{"formula": "Sr2Cs2AsSb", "sg": "P4mm, No. 99", "case": "neutral cesium antisite on the strontium site (Cs_Sr), periodic cell with 24 atoms", "xc": "PBEsol", "remark": "doubtful", "net μ_spin per cell [μ_B]": 0.327, "largest local magnetic moment (spin contribution) [μ_B]": 0.081}
{"formula": "HfPtGe", "sg": "Pnma", "case": "Sn substituting for Ge, 1 in 8", "xc": "GAM", "calculated occupied-unoccupied gap [eV]": 0.000}
{"formula": "OsHBr2Cl4", "sg": "C2/m, No. 12", "xc": "HSE06+D3", "net magnetic moment μ [μ_B/atom]": 0.4}
{"formula": "Ga3AlNi4Mn4Nb4", "sg": "P-43m, No. 215", "xc": "HSE06", "remark": "doubtful: it includes the strain energy of another functional's geometry", "ΔH_mix relative to NbMnNiAl (F-43m) and NbMnNiGa (F-43m) [meV atom⁻¹]": -0.282}
{"formula": "ScYN2", "sg": "C2/m, No. 12", "case": "carbon replacing nitrogen (C_N) (next to 5 Sc and 1 Y), on 1 of 16 sublattice sites", "xc": "HSE06", "calculated maximum gap around the Fermi energy [eV]": 0.618, "calculated occupied-unoccupied gap [eV]": 0.000}
{"formula": "roquesite (InCuS2)", "case": "selenium replacing copper (Se_Cu), on 1 of 8 sublattice sites", "xc": "r2SCAN+D4", "energy of substitution [eV]": 2.4}
{"formula": "ZnCaO2", "sg": "Pnma, No. 62", "xc": "rigid-ion Morse (force field)", "volume [Å³ per atom]": 12}
{"formula": "PdRbCsS2", "sg": "Imm2, No. 44", "xc": "PET-MAD-S 1.6 (machine-learned potential)", "remark": "without LO-TO splitting", "highest optical phonon frequency at Γ [cm-1]": 316}
{"formula": "Ca5Ir3O12", "sg": "P-62m", "xc": "SevenNet-l3i5 (machine-learned potential)", "incompressibility [GPa]": 108}
{"formula": "PdRu4Ti5", "sg": "P4/mmm, No. 123", "xc": "PET-OMat-S (machine-learned potential)", "volume [Å³ per atom]": 15}
{"formula": "Pd5Sr2P2", "sg": "P4/mmm, No. 123", "case": "neutral palladium vacancy (V_Pd) (12-fold site), 36-atom supercell, referenced to the pure elements", "xc": "r²SCAN", "defect formation enthalpy ΔHf [eV]": 0.9}
{"formula": "GaZr4C", "sg": "P4/mcc, No. 124", "xc": "WC", "calculated VBM–CBM gap [eV]": 0.0}
{"formula": "AlGa2Sb3", "sg": "Cm, No. 8", "case": "neutral gallium vacancy (V_Ga), periodic cell with 36 atoms", "xc": "HSE06", "calculated maximum gap around the Fermi energy [eV]": 0.749, "calculated occupied-unoccupied gap [eV]": 0.000}
{"formula": "MoCo2", "sg": "Cmcm", "xc": "WC", "electronic DOS in a window of about ±0.2 eV centered on the Fermi energy [states/eV per atom]": 1.128}
{"formula": "Al6Cu3Sr2", "case": "slab cut parallel to the (10-10) plane, roughly 13 angstroms thick, using the ordered phase's crystallographic axes", "xc": "HSE06", "calculated VBM–CBM gap [eV]": 0.0}
{"formula": "Zr5In3", "sg": "P63/mcm", "case": "neutral Zr vacancy (8-fold site), 32-atom cell, Zr-rich", "xc": "HSE06", "remark": "doubtful: it includes the strain energy of another functional's geometry", "defect formation enthalpy ΔHf [eV]": 2.5}
{"formula": "ZnCd4Se2S3", "sg": "P1, No. 1", "xc": "Stillinger-Weber (force field)", "volume [Å³ per atom]": 25}
{"formula": "WTa2B2", "sg": "P4/mbm, No. 127", "case": "(100)-oriented surface, 18.2 Å thick film", "xc": "HSE06", "work function Φ [eV]": 4.3}
{"formula": "cristobalite-like GeSe2", "sg": "I-42d, No. 122", "xc": "QSGW", "calculated maximum gap around the Fermi energy [eV]": 2.947, "calculated occupied-unoccupied gap [eV]": 2.947, "lab value": "GeSe2 (amorphous, glass): optical gap = 2.24 eV (approximate)"}
{"formula": "HfPt2", "case": "(101) film, about 13 Å thick ({301} on the underlying tetragonal axes)", "xc": "HSE06", "work function Φ [eV]": 4.7}
{"formula": "Al3Ga7", "sg": "P-1, No. 2", "case": "neutral oxygen at an interstitial site (O_i), 30-site supercell, μ_Ga at the Ga-rich limit", "xc": "r²SCAN", "defect formation enthalpy ΔHf [eV]": -3.1}
{"formula": "alpha-PbO2-type SnO2", "case": "silver replacing tin (Ag_Sn), on 1 of 8 sublattice sites", "xc": "r2SCAN+D3(BJ)-ATM", "net μ_spin per cell [μ_B]": 1, "largest local magnetic moment (spin contribution) [μ_B]": 0.351}
{"formula": "PtMnSeS3", "sg": "Pm, No. 6", "xc": "r2SCAN+rVV10", "remark": "not the ground state", "formation energy from the elements [eV/atom]": -0.6}
{"formula": "Nb2TiGe2", "sg": "P4/mbm, No. 127", "xc": "WC", "electronic DOS in a window of about ±0.4 eV centered on the Fermi energy [states/eV per atom]": 0.431}
{"formula": "Ta4Ru3RhGa2Al2", "sg": "Imm2", "xc": "HISS", "remark": "doubtful: the cell and its end members may not have kept one structure", "ΔH_mix relative to Ta2Rh2GaAl (P-6m2) and Ta2Ru2GaAl (P-6m2) [meV atom⁻¹]": -15.39}
{"formula": "LaAgF4", "sg": "P4/mmm", "case": "(101) surface, 6.6 Å film", "xc": "HISS", "calculated VBM–CBM gap [eV]": 5.8}
{"formula": "Pd3Sb2S2", "sg": "I213, No. 199", "case": "neutral antimony vacancy (V_Sb), periodic cell with 28 atoms", "xc": "MS1", "electronic DOS in a window of about ±0.4 eV centered on the Fermi energy [states/eV per atom]": 0.296}
{"formula": "Zn2Rh4Sr3", "sg": "C2/m, No. 12", "xc": "PET-OMAD-S (machine-learned potential)", "Voigt–Reuss–Hill shear modulus [GPa]": 30.56, "aggregate Young's modulus Y (VRH) [GPa]": 80.78, "Poisson's ratio (Voigt–Reuss–Hill average)": 0.322, "polycrystalline longitudinal elastic wave velocity vl [km s⁻¹]": 4.101, "vt (polycrystal) [km s⁻¹]": 2.102, "Debye temperature (elastic) [K]": 252.2}
{"formula": "Ga4In6As5P3Sb2", "sg": "Cm, No. 8", "xc": "MS0", "remark": "doubtful: it includes the strain energy of another functional's geometry", "formation energy from the elements [eV/atom]": -0.2}
{"formula": "BaLi2As2", "sg": "I4/mmm, No. 139", "xc": "r²SCAN", "volume [Å³ per atom]": 22}
{"formula": "RbCsH2Br2Cl2", "sg": "C2, No. 5", "xc": "SCAN+rVV10", "remark": "doubtful", "reciprocal of the direction-averaged inverse hole effective mass [m_0]": 1.455}
{"formula": "Al6CuCo5", "sg": "Cmmm, No. 65", "xc": "PBEsol", "electronic DOS in a window of about ±0.4 eV centered on the Fermi energy [states/eV per atom]": 0.550, "electron spin polarization in an energy window around EF [%]": 5.49, "largest local magnetic moment (spin contribution) [μ_B]": 0.194}